Relaxed structures from a DFT study of these cases:
- dimethylbis(methylcyclopentadienyl)hafnium adsorbed on a full inhibitor layer of aniline (bound by aniline → C6H6N* + ½ H2; 5.4 per nm²) on bare Cu(111)
- the reaction [C6H6N]* + Hf(MeCp)2Me2 → Me* + [C6H6N]Hf(MeCp)2Me (Hf(MeCp)2Me2 = dimethylbis(methylcyclopentadienyl)hafnium) at a full inhibitor layer of aniline (bound by aniline → C6H6N* + ½ H2; 5.4 per nm²) on bare Cu(111)
- the reaction Hf(MeCp)2Me2 → Hf(MeCp)2Me* + Me* (Hf(MeCp)2Me2 = dimethylbis(methylcyclopentadienyl)hafnium) at a full inhibitor layer of aniline (bound by aniline → C6H6N* + ½ H2; 5.4 per nm²) on bare Cu(111)
- dimethylbis(methylcyclopentadienyl)hafnium adsorbed on a full inhibitor layer of aniline (bound by aniline → C6H6N* + ½ H2; 5.4 per nm²), less one molecule per cell, on bare Cu(111)
- the reaction [C6H6N]* + Hf(MeCp)2Me2 → Me* + [C6H6N]Hf(MeCp)2Me (Hf(MeCp)2Me2 = dimethylbis(methylcyclopentadienyl)hafnium) at a full inhibitor layer of aniline (bound by aniline → C6H6N* + ½ H2; 5.4 per nm²), less one molecule per cell, on bare Cu(111)

They can include metastable forms and reference structures, such as a clean host or a free molecule. Learned potentials proposed many of the starting structures, and made any amorphous part.

A slab (C56Cu108H62HfN7), relaxed in r2SCAN+rVV10 with the first 54 atoms held:
234
Lattice="13.0813 0 0 -6.5407 11.3288 0 0 0 30" pbc="T T F"
Cu 2.907 0 6
Cu 7.267 0 6
Cu 11.628 0 6
Cu 0.727 1.259 6
Cu 5.087 1.259 6
Cu 9.448 1.259 6
Cu -1.454 2.518 6
Cu 2.907 2.518 6
Cu 7.267 2.518 6
Cu 0.727 3.776 6
Cu 5.087 3.776 6
Cu 9.448 3.776 6
Cu -1.454 5.035 6
Cu 2.907 5.035 6
Cu 7.267 5.035 6
Cu -3.634 6.294 6
Cu 0.727 6.294 6
Cu 5.087 6.294 6
Cu -1.454 7.553 6
Cu 2.907 7.553 6
Cu 7.267 7.553 6
Cu -3.634 8.811 6
Cu 0.727 8.811 6
Cu 5.087 8.811 6
Cu -5.814 10.07 6
Cu -1.453 10.07 6
Cu 2.907 10.07 6
Cu 1.454 0 8.056
Cu 5.814 0 8.056
Cu 10.174 0 8.056
Cu -0.727 1.259 8.056
Cu 3.634 1.259 8.056
Cu 7.994 1.259 8.056
Cu 1.454 2.518 8.056
Cu 5.814 2.518 8.056
Cu 10.174 2.518 8.056
Cu -0.727 3.776 8.056
Cu 3.634 3.776 8.056
Cu 7.994 3.776 8.056
Cu -2.907 5.035 8.056
Cu 1.454 5.035 8.056
Cu 5.814 5.035 8.056
Cu -0.727 6.294 8.056
Cu 3.634 6.294 8.056
Cu 7.994 6.294 8.056
Cu -2.907 7.553 8.056
Cu 1.454 7.553 8.056
Cu 5.814 7.553 8.056
Cu -5.087 8.811 8.056
Cu -0.727 8.811 8.056
Cu 3.634 8.811 8.056
Cu -2.907 10.07 8.056
Cu 1.454 10.07 8.056
Cu 5.814 10.07 8.056
Cu 6.532 1.21 10.097
Cu 10.891 1.232 10.075
Cu 2.174 1.279 10.143
Cu -0.002 2.474 10.113
Cu 4.345 2.5 10.089
Cu 8.712 2.515 10.066
Cu 6.488 3.748 10.095
Cu 2.176 3.777 10.113
Cu 10.905 3.753 10.073
Cu 4.321 5.002 10.137
Cu 8.73 5.029 10.092
Cu 0.005 5.055 10.093
Cu -2.218 6.28 10.108
Cu 2.188 6.316 10.129
Cu 6.552 6.281 10.087
Cu 4.362 7.538 10.084
Cu 0.027 7.551 10.148
Cu -2.187 8.79 10.079
Cu 2.174 8.801 10.094
Cu -0.033 10.047 10.141
Cu 4.386 10.034 10.078
Cu -4.354 10.058 10.115
Cu -6.523 11.319 10.1
Cu -2.226 11.304 10.129
Cu 2.145 11.328 10.07
Cu -4.358 7.554 10.161
Cu 6.535 8.745 10.165
Cu 7.256 4.941 12.034
Cu 2.929 10.16 11.997
Cu 11.622 0.004 12.09
Cu 5.096 1.216 12.066
Cu 9.45 1.269 12.095
Cu 7.284 2.461 12.062
Cu 11.6 2.49 12.122
Cu 0.673 3.738 12.059
Cu 9.463 3.729 12.102
Cu -1.479 4.986 12.086
Cu 5.112 6.238 12.055
Cu -1.432 7.49 12.061
Cu 3.01 7.638 12.149
Cu 7.252 10.012 12.069
Cu 2.812 0.088 12.201
Cu 2.959 2.6 12.177
Cu 2.82 5.128 12.179
Cu 9.451 6.24 12.249
Cu 0.695 6.294 12.248
Cu -3.607 8.809 12.182
Cu 0.792 8.814 12.212
Cu 5.143 8.8 12.243
Cu -1.523 10.032 12.158
Cu 0.707 11.322 12.236
Cu 0.666 1.245 12.284
Cu 5.116 3.734 12.255
Cu 7.282 7.432 12.296
N 3.959 3.311 13.844
H 7.529 4.204 13.841
N 1.837 5.881 13.846
N 3.938 8.435 13.804
N -2.598 9.475 13.813
N 0.678 10.123 13.813
N 1.798 0.777 13.882
N 8.397 6.793 13.895
H -1.602 6.936 14.034
H 0.384 3.601 14.093
H 3.474 4.168 14.106
H 2.334 6.725 14.125
H 3.465 9.303 14.057
H -0.231 9.746 14.082
H 7.156 9.664 14.051
H -3.024 10.347 14.126
H 5.419 1.029 14.208
H 2.243 1.641 14.187
H 5.189 6.041 14.232
H 8.932 0.81 14.338
H -4.332 7.67 14.275
C 7.869 4.574 14.817
C 1.46 0.069 15.045
C 0.638 4.099 15.033
C 1.379 5.286 15.025
C 8.288 5.899 14.97
C -1.705 7.489 14.975
C 4.363 7.881 15.025
C -2.226 8.787 14.982
C -5.656 10.124 15.01
C 1.343 10.387 15.026
C 5.094 1.531 15.123
C 4.35 2.712 15.054
C 4.978 6.632 15.129
C 8.729 0.162 15.191
H 7.49 2.667 15.705
C 7.829 3.681 15.875
H 0.426 8.725 16.039
H -1.056 5.806 16.109
H 6.795 8.395 16.087
H 3.753 9.61 16.133
H -0.409 2.632 16.178
C 0.18 3.542 16.217
H 3.398 4.229 16.241
C -1.393 6.831 16.153
C 4.155 8.61 16.204
C -2.407 9.401 16.23
C 7.204 9.393 16.163
C 1.056 9.6 16.154
C 1.761 0.604 16.309
C 3.981 3.319 16.266
C 1.669 5.885 16.265
C 8.633 6.304 16.27
H 2.245 6.804 16.289
H -2.827 10.397 16.268
H 6.056 0.094 16.379
C 9.222 0.501 16.446
C 5.47 1 16.35
H 2.219 1.583 16.374
H 5.838 5.168 16.423
C 5.346 6.128 16.368
H -4.133 7.326 16.438
H 9.85 1.378 16.55
C 8.195 4.095 17.151
C 8.59 5.417 17.335
C 0.472 4.147 17.436
C 1.227 5.316 17.447
C -1.55 7.465 17.382
C 4.489 8.089 17.442
C -2.063 8.755 17.408
C -5.561 9.927 17.408
C 1.524 9.962 17.407
C 5.11 1.62 17.542
C 4.361 2.789 17.488
C 5.084 6.837 17.536
C -5.016 11.203 17.467
C 2.332 11.086 17.568
H 8.154 3.398 17.979
H -0.5 1.366 18.262
H 8.879 5.771 18.32
H -1.304 6.943 18.3
H 4.305 8.688 18.328
H 7.356 9.343 18.306
H 1.259 9.351 18.263
H 1.805 0.302 18.424
H 4.067 3.301 18.399
H 0.103 3.724 18.36
H 1.459 5.808 18.386
H -2.215 9.27 18.351
H 9.243 0.041 18.545
H 5.416 1.193 18.49
H 10.654 3.23 18.533
H 5.369 6.422 18.496
C 11.81 1.387 19.016
C 10.787 2.353 19.152
H 1.695 2.3 19.273
H -0.995 5.072 19.875
C 11.625 0.416 20.033
H 7.848 2.277 20.14
C 9.959 1.987 20.241
H 5.692 10.866 20.187
C 1.547 2.39 20.338
H 8.752 3.749 20.479
H 1.565 4.595 20.639
C 8.712 2.678 20.68
C 10.488 0.791 20.786
C -1.316 4.678 20.846
H -2.401 4.82 20.898
H 1.405 0.275 21.035
C 1.49 3.604 21.06
Hf -0.787 2.517 21.177
C 1.395 1.329 21.265
H 10.09 0.267 21.642
H -0.866 5.317 21.613
H 8.526 2.535 21.745
C 1.31 3.307 22.433
C 1.248 1.898 22.55
C 11.379 2.339 23.217
H 10.304 2.542 23.182
H 0.654 5.163 23.301
H 1.096 1.358 23.473
C 1.261 4.292 23.553
H 11.5 1.351 23.675
H 2.266 4.651 23.788
H -1.255 3.064 23.904
H 0.851 3.842 24.456

A slab (C56Cu108H62HfN7), relaxed in r2SCAN+rVV10 with the first 54 atoms held:
234
Lattice="13.0813 0 0 -6.5407 11.3288 0 0 0 30" pbc="T T F"
Cu 2.907 0 6
Cu 7.267 0 6
Cu 11.628 0 6
Cu 0.727 1.259 6
Cu 5.087 1.259 6
Cu 9.448 1.259 6
Cu -1.454 2.518 6
Cu 2.907 2.518 6
Cu 7.267 2.518 6
Cu 0.727 3.776 6
Cu 5.087 3.776 6
Cu 9.448 3.776 6
Cu -1.454 5.035 6
Cu 2.907 5.035 6
Cu 7.267 5.035 6
Cu -3.634 6.294 6
Cu 0.727 6.294 6
Cu 5.087 6.294 6
Cu -1.454 7.553 6
Cu 2.907 7.553 6
Cu 7.267 7.553 6
Cu -3.634 8.811 6
Cu 0.727 8.811 6
Cu 5.087 8.811 6
Cu -5.814 10.07 6
Cu -1.453 10.07 6
Cu 2.907 10.07 6
Cu 1.454 0 8.056
Cu 5.814 0 8.056
Cu 10.174 0 8.056
Cu -0.727 1.259 8.056
Cu 3.634 1.259 8.056
Cu 7.994 1.259 8.056
Cu 1.454 2.518 8.056
Cu 5.814 2.518 8.056
Cu 10.174 2.518 8.056
Cu -0.727 3.776 8.056
Cu 3.634 3.776 8.056
Cu 7.994 3.776 8.056
Cu -2.907 5.035 8.056
Cu 1.454 5.035 8.056
Cu 5.814 5.035 8.056
Cu -0.727 6.294 8.056
Cu 3.634 6.294 8.056
Cu 7.994 6.294 8.056
Cu -2.907 7.553 8.056
Cu 1.454 7.553 8.056
Cu 5.814 7.553 8.056
Cu -5.087 8.811 8.056
Cu -0.727 8.811 8.056
Cu 3.634 8.811 8.056
Cu -2.907 10.07 8.056
Cu 1.454 10.07 8.056
Cu 5.814 10.07 8.056
Cu 6.543 1.229 10.107
Cu 10.896 1.243 10.067
Cu -0.009 2.484 10.114
Cu 4.353 2.504 10.095
Cu 8.731 2.53 10.089
Cu 2.155 3.76 10.131
Cu -0.001 5.031 10.12
Cu 4.323 4.99 10.133
Cu 8.72 5.007 10.074
Cu 6.563 6.244 10.093
Cu -2.152 6.254 10.068
Cu 2.193 6.302 10.083
Cu 0.008 7.547 10.088
Cu 4.367 7.523 10.09
Cu -4.351 7.575 10.083
Cu -2.191 8.804 10.089
Cu 2.172 8.792 10.085
Cu 6.5 8.781 10.108
Cu 4.367 10.031 10.079
Cu -4.356 10.06 10.125
Cu -6.526 11.326 10.094
Cu -2.231 11.301 10.145
Cu 2.13 11.322 10.075
Cu 2.178 1.277 10.153
Cu -2.178 3.784 10.152
Cu 6.511 3.774 10.16
Cu -0.054 10.085 10.158
Cu -3.589 6.313 11.962
Cu -1.431 7.508 12.025
Cu 2.903 10.123 12.002
Cu 5.104 1.19 12.066
Cu 9.446 1.251 12.068
Cu 7.27 2.444 12.085
Cu 11.592 2.418 12.11
Cu 0.662 3.667 12.112
Cu 2.823 5.102 12.129
Cu 5.145 6.207 12.057
Cu 0.776 6.432 12.104
Cu 7.283 7.509 12.075
Cu 2.985 7.597 12.146
Cu 0.735 8.858 12.111
Cu 7.23 9.983 12.068
Cu 5.066 11.282 12.072
Cu 2.801 0.039 12.21
Cu 2.985 2.58 12.19
Cu 9.426 3.742 12.17
Cu -1.552 10.015 12.234
Cu 0.666 1.188 12.265
Cu 5.149 3.722 12.277
Cu 7.321 4.999 12.267
Cu -3.65 8.737 12.259
Cu 5.105 8.769 12.271
Cu 0.739 11.308 12.342
H -0.949 4.985 13.141
N 8.755 4.77 13.803
N 1.535 5.706 13.765
N 3.927 8.231 13.839
N 1.702 0.727 13.916
N 3.963 3.3 13.877
C -0.478 4.368 13.91
H 9.246 5.659 13.942
N -2.601 9.437 13.894
H 3.597 4.213 14.14
H -0.533 7.704 14.114
H 3.316 8.986 14.146
H 9.754 0.173 14.191
H 4.738 0.731 14.19
H 2.208 1.563 14.202
H 10.835 3.165 14.198
H 6.077 6.632 14.21
H 6.663 9.84 14.168
H -3.24 10.161 14.22
N 0.704 10.594 14.167
H 2.155 6.22 14.388
H -0.205 10.23 14.439
H 7.419 2.528 14.462
C 0.76 4.794 14.459
C -1.266 3.425 14.595
C 4.266 7.512 14.988
C -1.128 7.826 15.022
C -2.239 8.683 15.014
C 1.27 0.103 15.088
C 4.659 1.3 15.116
C 4.3 2.652 15.066
C 8.618 4.221 15.061
C 5.423 6.723 15.078
C 7.015 10.277 15.106
C 1.517 10.67 15.245
C 2.839 11.167 15.16
C 7.895 3.047 15.293
C 1.12 4.301 15.725
C -0.856 2.911 15.806
H -3.28 5.771 16.006
H 11.272 0.121 16.114
C 3.467 7.626 16.142
H 2.549 8.204 16.088
H 2.018 4.676 16.199
C 9.217 4.871 16.176
H 0.187 6.598 16.175
C -0.703 7.212 16.192
C -2.956 8.821 16.22
H -3.833 9.454 16.238
C 1.659 0.626 16.337
C 4.829 0.651 16.328
H 11.613 2.188 16.33
C 4.226 3.338 16.292
H 4.019 4.398 16.281
H 6.732 5.594 16.333
C 5.815 6.168 16.288
H 6.036 8.783 16.277
C 6.647 9.673 16.301
H -1.523 10.917 16.33
C 3.684 11.212 16.263
H 2.266 1.52 16.361
C 0.317 3.39 16.386
C 1.09 10.236 16.539
C 7.718 2.562 16.587
H 0.108 9.793 16.641
H 7.024 1.745 16.743
Cu 9.445 1.544 17.433
H 0.609 3.042 17.368
C 5.061 6.364 17.442
C 3.87 7.078 17.351
C -1.384 7.409 17.388
C -2.528 8.206 17.385
C 1.293 0.019 17.526
C 4.705 1.331 17.537
C 4.423 2.693 17.503
C 9.052 4.4 17.453
C 7.053 10.195 17.524
C 3.224 10.828 17.549
C 1.901 10.331 17.644
C 8.297 3.226 17.702
H 3.246 7.219 18.229
H 9.488 4.95 18.28
H -1.013 6.968 18.304
H -3.095 8.36 18.298
H 4.341 3.266 18.421
H 5.386 5.941 18.386
H 6.778 9.691 18.444
H 3.931 10.687 18.358
H 1.644 0.452 18.459
H 4.827 0.804 18.476
H 11.247 2.941 18.53
H 12.044 1.344 18.62
H 1.533 9.976 18.602
H 7.947 2.999 18.707
C 11.477 2.092 19.182
H 1.068 4.464 19.194
H 1.797 2.859 19.279
H 10.531 1.641 19.515
H -1.644 5.418 19.476
C 1.327 3.648 19.877
H 6.594 11.16 20.156
H 0.818 6.409 20.281
H 2.106 4.029 20.549
C -1.635 5.066 20.497
H 9.625 3.792 20.582
H 4.019 11.002 20.95
H 2.218 1.193 20.975
Hf -0.462 2.861 20.971
C 0.137 0.41 21.063
C 10.491 4.203 21.078
C 0.464 6.353 21.311
C 1.274 1.126 21.492
C -0.645 5.368 21.461
H 0.115 7.35 21.594
H 1.314 6.105 21.948
C 12.181 0.59 22.014
C 4.284 11.292 21.967
H 10.05 0.638 22.339
C -2.182 3.932 22.4
C -0.97 4.639 22.631
H 4.255 10.391 22.585
C 0.945 1.773 22.707
C -0.39 1.428 23.032
H 10.381 3.306 23.109
H 1.596 2.412 23.285
H -0.411 4.654 23.556
H -0.933 1.757 23.906

A slab (C56Cu108H62HfN7), relaxed in r2SCAN+rVV10 with the first 54 atoms held:
234
Lattice="13.0813 0 0 -6.5407 11.3288 0 0 0 30" pbc="T T F"
Cu 2.907 0 6
Cu 7.267 0 6
Cu 11.628 0 6
Cu 0.727 1.259 6
Cu 5.087 1.259 6
Cu 9.448 1.259 6
Cu -1.454 2.518 6
Cu 2.907 2.518 6
Cu 7.267 2.518 6
Cu 0.727 3.776 6
Cu 5.087 3.776 6
Cu 9.448 3.776 6
Cu -1.454 5.035 6
Cu 2.907 5.035 6
Cu 7.267 5.035 6
Cu -3.634 6.294 6
Cu 0.727 6.294 6
Cu 5.087 6.294 6
Cu -1.454 7.553 6
Cu 2.907 7.553 6
Cu 7.267 7.553 6
Cu -3.634 8.811 6
Cu 0.727 8.811 6
Cu 5.087 8.811 6
Cu -5.814 10.07 6
Cu -1.453 10.07 6
Cu 2.907 10.07 6
Cu 1.454 0 8.056
Cu 5.814 0 8.056
Cu 10.174 0 8.056
Cu -0.727 1.259 8.056
Cu 3.634 1.259 8.056
Cu 7.994 1.259 8.056
Cu 1.454 2.518 8.056
Cu 5.814 2.518 8.056
Cu 10.174 2.518 8.056
Cu -0.727 3.776 8.056
Cu 3.634 3.776 8.056
Cu 7.994 3.776 8.056
Cu -2.907 5.035 8.056
Cu 1.454 5.035 8.056
Cu 5.814 5.035 8.056
Cu -0.727 6.294 8.056
Cu 3.634 6.294 8.056
Cu 7.994 6.294 8.056
Cu -2.907 7.553 8.056
Cu 1.454 7.553 8.056
Cu 5.814 7.553 8.056
Cu -5.087 8.811 8.056
Cu -0.727 8.811 8.056
Cu 3.634 8.811 8.056
Cu -2.907 10.07 8.056
Cu 1.454 10.07 8.056
Cu 5.814 10.07 8.056
Cu 0.015 -0.001 10.091
Cu 6.542 1.225 10.104
Cu 10.893 1.238 10.06
Cu 2.179 1.282 10.142
Cu -0.006 2.492 10.109
Cu 4.352 2.506 10.093
Cu 8.734 2.53 10.09
Cu -2.176 3.785 10.148
Cu 2.15 3.768 10.136
Cu -0.005 5.041 10.122
Cu 4.321 4.991 10.136
Cu 8.722 5.001 10.082
Cu 6.564 6.24 10.092
Cu -2.155 6.255 10.073
Cu 2.191 6.304 10.085
Cu 4.369 7.519 10.085
Cu -4.351 7.567 10.083
Cu 0.015 7.564 10.118
Cu -2.195 8.798 10.082
Cu 2.159 8.792 10.105
Cu 6.505 8.779 10.105
Cu 4.368 10.028 10.076
Cu -4.359 10.06 10.118
Cu -2.229 11.299 10.135
Cu 2.133 11.32 10.069
Cu 6.513 3.773 10.161
Cu -0.049 10.06 10.167
Cu -3.601 6.304 11.979
Cu -1.442 7.503 12.032
Cu 2.92 10.132 12
Cu 5.091 1.194 12.059
Cu 9.443 1.243 12.068
Cu 7.27 2.441 12.084
Cu 11.585 2.411 12.084
Cu 0.643 3.69 12.117
Cu 2.823 5.111 12.142
Cu 5.159 6.195 12.059
Cu 0.768 6.43 12.11
Cu 7.282 7.5 12.073
Cu 3.001 7.592 12.133
Cu 7.226 9.99 12.066
Cu 5.07 11.288 12.071
Cu 2.783 0.052 12.193
Cu 0.659 1.218 12.242
Cu 2.981 2.601 12.186
Cu 9.468 3.727 12.186
Cu -3.678 8.737 12.24
Cu 5.112 8.77 12.246
Cu -1.596 10.007 12.199
Cu 5.156 3.722 12.276
Cu 7.35 4.977 12.28
Cu 0.758 8.867 12.252
Cu 0.704 11.318 12.287
H -0.86 4.872 13.255
N 8.84 4.656 13.828
N 1.602 5.773 13.76
N 3.957 8.218 13.808
N 1.698 0.76 13.874
N 3.98 3.296 13.871
N -2.662 9.418 13.868
N 0.629 10.128 13.909
H 9.3 5.552 14.009
H 4.713 0.708 14.085
C -0.336 4.342 14.057
H 6.128 6.634 14.092
H 3.366 8.976 14.146
H 6.536 9.965 14.131
H 2.222 1.583 14.163
H 3.629 4.206 14.163
H -0.921 7.332 14.157
H -0.325 9.906 14.19
H -3.228 10.206 14.18
H 3.055 11.277 14.155
H 7.797 2.219 14.341
H 2.199 6.357 14.341
H 11.072 3.043 14.458
C 0.884 4.877 14.537
C -1.047 3.401 14.819
C 4.341 7.495 14.942
C 1.235 0.156 15.049
C 4.675 1.252 15.031
C 4.34 2.61 15.034
C 5.5 6.711 14.983
C -1.535 7.555 15.036
C -2.459 8.61 14.995
C 8.641 4.076 15.073
C 1.378 10.282 15.079
C 6.918 10.379 15.069
C 2.642 10.892 15.091
C 8.045 2.809 15.226
C 1.313 4.492 15.818
C -0.569 2.981 16.045
H 9.49 5.735 16.14
C 3.594 7.61 16.129
H 2.68 8.192 16.121
H 10.873 0.204 16.227
C 4.874 0.557 16.211
C 9.016 4.766 16.235
H 2.204 4.952 16.228
H 6.845 5.554 16.163
H -0.588 6.044 16.219
C 5.937 6.137 16.166
C -1.313 6.847 16.212
C -3.175 8.888 16.174
H 5.86 8.942 16.247
H -3.9 9.689 16.166
H -1.475 10.826 16.171
C 1.66 0.66 16.291
H 2.316 1.519 16.31
C 4.319 3.258 16.281
H 4.141 4.323 16.313
H -0.081 9.322 16.344
C 0.867 9.846 16.318
C 6.522 9.795 16.266
C 3.355 11.066 16.267
C 7.747 2.31 16.472
C 0.596 3.564 16.55
H 7.269 1.345 16.556
H -1.106 2.245 16.628
C 4.053 7.06 17.317
C -2.949 8.183 17.342
C 4.806 1.2 17.442
C 5.236 6.33 17.352
C -2.007 7.16 17.375
C 1.263 0.077 17.481
C 4.551 2.567 17.461
H 0.957 3.267 17.532
C 8.697 4.282 17.506
C 1.567 10.061 17.496
C 6.961 10.299 17.484
C 2.819 10.668 17.486
C 8.017 3.05 17.642
Cu 9.926 2.615 18.198
H 3.483 7.217 18.224
H -3.525 8.437 18.226
H 5.597 5.899 18.279
H -1.842 6.594 18.284
H 1.63 0.493 18.412
H 4.975 0.642 18.357
H 4.54 3.116 18.397
H 8.852 4.933 18.362
H 1.137 6.48 18.351
H 1.129 9.738 18.434
H 6.645 9.835 18.412
H 3.368 10.827 18.405
H 11.703 0.856 18.523
H 7.566 2.75 18.585
H -0.945 4.623 19.026
H 0.11 7.721 19.035
C 11.393 1.757 19.064
H -0.797 2.396 19.13
H 2.951 4.823 19.163
C 0.86 6.967 19.288
H 1.734 7.484 19.684
H 3.154 1.486 19.931
C -0.588 4.927 20.002
H 11.136 1.445 20.086
C 3.185 4.917 20.247
C 0.296 6.01 20.28
H 0.565 0.859 20.363
H 4.165 4.457 20.381
H 3.282 5.989 20.423
C 2.591 1.693 20.831
C 1.224 1.372 21.049
Hf 1.382 3.851 20.969
C -0.981 4.345 21.236
H -1.652 3.507 21.339
C 0.475 6.055 21.684
C 3.072 2.36 21.975
H 4.067 2.753 22.109
H 1.116 6.75 22.207
H 11.841 1.384 22.304
C 0.854 1.838 22.335
C -0.311 5.034 22.277
C 1.993 2.493 22.893
C -0.445 1.582 23.023
H -0.39 4.832 23.335
H -0.357 0.701 23.666
H -0.748 2.417 23.657
H 2.048 2.926 23.881

A slab (C56Cu108H62HfN7), relaxed in r2SCAN+rVV10 with the first 54 atoms held:
234
Lattice="13.0813 0 0 -6.5407 11.3288 0 0 0 30" pbc="T T F"
Cu 2.907 0 6
Cu 7.267 0 6
Cu 11.628 0 6
Cu 0.727 1.259 6
Cu 5.087 1.259 6
Cu 9.448 1.259 6
Cu -1.454 2.518 6
Cu 2.907 2.518 6
Cu 7.267 2.518 6
Cu 0.727 3.776 6
Cu 5.087 3.776 6
Cu 9.448 3.776 6
Cu -1.454 5.035 6
Cu 2.907 5.035 6
Cu 7.267 5.035 6
Cu -3.634 6.294 6
Cu 0.727 6.294 6
Cu 5.087 6.294 6
Cu -1.454 7.553 6
Cu 2.907 7.553 6
Cu 7.267 7.553 6
Cu -3.634 8.811 6
Cu 0.727 8.811 6
Cu 5.087 8.811 6
Cu -5.814 10.07 6
Cu -1.453 10.07 6
Cu 2.907 10.07 6
Cu 1.454 0 8.056
Cu 5.814 0 8.056
Cu 10.174 0 8.056
Cu -0.727 1.259 8.056
Cu 3.634 1.259 8.056
Cu 7.994 1.259 8.056
Cu 1.454 2.518 8.056
Cu 5.814 2.518 8.056
Cu 10.174 2.518 8.056
Cu -0.727 3.776 8.056
Cu 3.634 3.776 8.056
Cu 7.994 3.776 8.056
Cu -2.907 5.035 8.056
Cu 1.454 5.035 8.056
Cu 5.814 5.035 8.056
Cu -0.727 6.294 8.056
Cu 3.634 6.294 8.056
Cu 7.994 6.294 8.056
Cu -2.907 7.553 8.056
Cu 1.454 7.553 8.056
Cu 5.814 7.553 8.056
Cu -5.087 8.811 8.056
Cu -0.727 8.811 8.056
Cu 3.634 8.811 8.056
Cu -2.907 10.07 8.056
Cu 1.454 10.07 8.056
Cu 5.814 10.07 8.056
Cu 10.901 3.747 10.047
Cu 4.388 7.559 10.048
Cu 6.547 1.21 10.092
Cu 10.904 1.21 10.139
Cu 2.163 1.283 10.131
Cu -0.022 2.469 10.12
Cu 4.348 2.503 10.086
Cu 8.725 2.494 10.07
Cu 2.168 3.779 10.109
Cu 6.496 3.751 10.103
Cu 4.325 5.003 10.128
Cu 8.73 5.02 10.1
Cu -0.01 5.053 10.095
Cu -2.223 6.273 10.112
Cu 2.172 6.295 10.063
Cu 6.56 6.284 10.084
Cu 0.033 7.564 10.135
Cu -2.185 8.799 10.076
Cu 6.56 8.766 10.12
Cu 2.176 8.851 10.084
Cu -4.358 10.068 10.107
Cu -0.038 10.058 10.137
Cu 4.367 10.073 10.098
Cu -2.226 11.315 10.129
Cu 6.521 11.314 10.134
Cu -4.346 7.546 10.166
Cu 2.18 11.301 10.167
Cu 5.093 6.281 12.037
Cu -1.433 7.508 12.039
Cu 2.964 7.609 11.962
Cu 5.108 1.236 12.063
Cu 9.439 1.275 12.136
Cu 7.276 2.47 12.072
Cu 11.591 2.497 12.128
Cu 0.667 3.747 12.067
Cu 9.43 3.724 12.093
Cu -1.477 5.005 12.09
Cu 7.244 4.96 12.056
Cu 5.162 8.818 12.113
Cu 7.296 10.005 12.063
Cu 2.821 0.117 12.184
Cu 0.64 1.243 12.229
Cu 2.972 2.635 12.16
Cu 2.817 5.159 12.156
Cu 0.69 6.31 12.224
Cu -3.591 8.812 12.165
Cu 0.819 8.827 12.193
Cu -1.526 10.055 12.166
Cu 3.025 10.088 12.237
Cu 0.714 11.32 12.237
Cu 5.124 3.767 12.254
Cu 9.444 6.213 12.307
Cu 7.28 7.462 12.273
N 4.437 9.76 13.668
N 1.768 0.825 13.827
N 3.93 3.396 13.827
N 1.886 6.024 13.819
N -2.64 9.498 13.815
N 0.621 10.12 13.807
H 4.764 10.71 13.834
N 8.356 6.854 13.89
Cu 10.827 3.8 13.991
H 7.342 4.311 14.005
H -1.583 6.987 14.004
H 4.923 7.152 14.035
H -0.251 9.625 14.005
H 2.201 1.709 14.09
H 3.485 4.282 14.062
H 2.363 6.893 14.063
H 7.147 9.725 14.137
H -3.078 10.362 14.129
H 0.682 3.63 14.186
H -4.307 7.719 14.227
H 5.179 1.012 14.264
H 8.35 1.108 14.509
C 4.402 9.062 14.893
C 1.48 0.163 15.03
C 7.499 4.806 14.969
C 1.467 5.466 15.027
C 8.048 6.092 15.027
C -1.742 7.508 14.953
C 4.677 7.687 14.956
C -2.286 8.797 14.979
C 4.27 2.811 15.055
C 0.853 4.207 15.098
C -5.642 10.225 15.066
C 1.105 10.483 15.079
C 4.902 1.569 15.163
C 8.212 0.408 15.332
H 6.719 3.126 16.034
H -1.046 5.824 16.048
H 0.432 8.654 15.978
C 7.131 4.121 16.12
C -1.447 6.826 16.12
C 4.217 9.732 16.107
H 4.049 10.801 16.1
C 3.958 3.492 16.244
H 3.466 4.453 16.186
H 5.069 5.973 16.172
C 1.688 6.154 16.232
C 4.779 7.017 16.165
H 2.142 7.137 16.202
C -2.509 9.375 16.237
C 0.876 9.625 16.164
C 1.817 0.758 16.257
H 2.284 1.733 16.261
H 0.018 2.682 16.338
C 0.493 3.656 16.317
C 8.301 6.618 16.305
H 6.758 8.599 16.261
C 7.212 9.577 16.269
H -2.95 10.36 16.29
C 5.213 1.043 16.409
H -4.289 7.577 16.388
H 5.713 0.089 16.471
C 8.493 0.801 16.634
H 8.882 1.796 16.807
H 9.642 4.001 17.041
H 10.791 2.68 17.296
C 4.278 9.055 17.316
H -1.746 4.353 17.367
C 7.295 4.704 17.371
C -1.656 7.419 17.36
C 4.564 7.696 17.36
C -2.188 8.702 17.405
C 1.583 0.109 17.459
C 4.262 2.958 17.484
C 0.759 4.329 17.507
C 1.356 5.584 17.45
C 7.909 5.949 17.452
C 1.161 10.021 17.458
C -5.527 10.173 17.476
C 4.896 1.725 17.578
C 10.516 3.687 17.615
C 1.695 11.282 17.706
H 4.138 9.617 18.232
H -0.705 1.447 18.344
H 6.985 4.176 18.264
H -1.424 6.881 18.27
H 4.653 7.175 18.307
H 0.957 9.341 18.278
H 1.865 0.6 18.384
H 4.007 3.521 18.376
H 1.564 6.137 18.361
H 8.103 6.402 18.419
H -2.374 9.189 18.357
H 7.364 9.654 18.408
H 10.725 0.857 18.511
H 5.148 1.296 18.541
H 0.482 3.885 18.456
H 8.451 0.262 18.721
C 11.654 1.038 19.059
C 10.226 3.761 19.076
H 12.058 0.065 19.358
H 8.493 2.396 19.355
C 9.183 3.111 19.779
H -1.327 5.204 19.788
H 1.276 2.369 19.976
C -2.176 4.576 20.013
C 0.763 2.318 20.924
Hf 11.324 2.275 20.887
C 9.186 3.557 21.12
H 0.541 0.129 21.244
C 10.258 4.463 21.273
H 9.093 0.605 21.38
H 0.479 4.46 21.467
C 0.381 1.136 21.596
C 0.334 3.416 21.704
C 10.024 0.77 21.934
H 8.508 3.236 21.894
H 4.007 11.138 22
H -2.558 4.99 22.176
C -0.289 1.506 22.782
C -0.324 2.923 22.859
H 9.739 1.043 22.956
H 12.373 0.831 23.512
H -0.873 4.79 23.764
C -0.849 3.728 24.005
H -1.856 3.421 24.297
H -0.206 3.608 24.881
